crystal, space group, method, bulk modulus [GPa]
As4Te3, "R-3m, rhombohedral", r2SCAN, 33
Be3ZnSTe3, "R3m, rhombohedral", r2SCAN, 63